First-principles data

Crystal, System, Method, Defect formation energy without geometry optimisation [eV]
chalcopyrite GaInP2, "neutral In vacancy defect (VIn), In-rich", r2SCAN meta-GGA, 4.71